crystal  system  method  remark  effective Hubbard correlation energy U of the defect at charge +1 [eV]
interstitial O near the interface of HfO2 on GaN(0001)  1.0 Å into the amorphous HfO2 from interface 1, the Ga face, (0001), of GaN against HfO2, bonded to 2 Ga + 1 N at charge +2, bonded to 1 Ga + 2 Hf at charge -2  TASK  one site in one model; the defect moves or rebonds away from this site; its depth differs with its charge; the same calculation in HSE06 missed its lab check  -0.44